Calculated properties

Task: estimate the HSE06 + SOC result for the In0.8125Al0.1875As0.625P0.375/In0.6875Al0.1875Ga0.125P heterojunction, (001) orientation, at the in-plane lattice constant of InP.
Answer: barrier height for electrons going from the first layer to the second layer 0.302 eV, barrier height for holes going from the first layer to the second layer 0.228 eV, computed bandgap of the first layer 1.108 eV and computed bandgap of the second layer 1.639 eV